* cubic ZnO (zinc oxide) in F-43m, #216, at 1.5 GPa: PBE0@PBE computed lowest direct bandgap 3.200 eV; vs lab value: ZnO (zinc blende, F-43m) at ambient pressure: band gap 3.27 eV